| Crystal | Space group | Case | Method | Remark | Surface energy γ [J/m^2] | expt. |
|---|---|---|---|---|---|---|
| monoclinic ZnAs₂ | - | (001) face, film 11.7 angstroms in thickness | PET-MAD-S 1.6+D3(BJ) (machine-learned potential) | - | 0.8 | - |
| KClF6 | R-3 | (11-20) surface, 7.5 Å film | DFT (PBEsol) | - | 0.0 | - |
| cubic Rb₃Bi | - | (110) face, film 15.8 angstroms in thickness | MS-PBEl | doubtful: it includes the strain energy of another functional's geometry | 0.2 | - |
| TaAl₆ | I4/mmm, #139 | (001) face, film 14.3 angstroms in thickness | HSE06 hybrid DFT | doubtful: it includes the strain energy of another functional's geometry | 1.2 | - |
| Mg₄Cu₅Zn | P4/mmm, #123 | (110) face, film 6.5 angstroms in thickness | HSEsol | doubtful: it includes the strain energy of another functional's geometry | 1.1 | - |
| CsMo3S3 | P63/m | (0001) surface, 11.0 Å film | r2SCAN+rVV10 | - | 1.1 | - |
| MoNiSi | Pnma, #62 | (100) face, film 8.9 angstroms in thickness | r2SCAN meta-GGA | - | 3.0 | - |
| HfNiGe | Pnma, #62 | (010) face, film 3.8 angstroms in thickness | r2SCAN meta-GGA | - | 2.0 | - |
| Y3Rh2Ag | P4/mmm | (101) surface, 9.7 Å film | DFT (PBEsol) | - | 1.6 | - |
| V₂Fe₃Si | P6₃/mmc, #194 | (101̄0) face, film 12.0 angstroms in thickness | DFT (PBEsol) | doubtful | 3.2 | - |
| MgB₄ | Pnma, #62 | (001) face, film 3.7 angstroms in thickness | PET-MAD-S 1.6 (machine-learned potential) | - | 2.2 | - |
| ZrTi₂In₅ | I4/mmm, #139 | (100) face, film 6.4 angstroms in thickness | DFT-LDA | doubtful: it includes the strain energy of another functional's geometry | 1.4 | - |
| V₃Mo₃Al | P1̄, #2 | (001) face, film 11.4 angstroms in thickness | HSE06 hybrid DFT | doubtful: it includes the strain energy of another functional's geometry | 2.7 | - |
| GaAlAs2 | P-3m1 | (11-20) surface, 5.6 Å film | HSE06 hybrid DFT | doubtful: it includes the strain energy of another functional's geometry | 0.6 | - |
| CrP4 | C2/c | (001) surface, 7.9 Å film | vdW-DF2 | doubtful: it includes the strain energy of another functional's geometry | 0.5 | - |
| low cristobalite (SiO₂) | - | (001) face, film 5.3 angstroms in thickness | PET-OMat-S (machine-learned potential) | - | 1.9 | SiO2 (amorphous): mean surface energy = 0.26 J/m² (296 K, total surface energy (enthalpy), heat of solution) |